First-principles data

compound & space group & system & functional & hole mass (harmonic mean over directions) [m_e] \\
\hline
Bi4Sb2Se4Te5 & No. 8 & sheet, 1 layer thick & rVV10 & 0.567 \\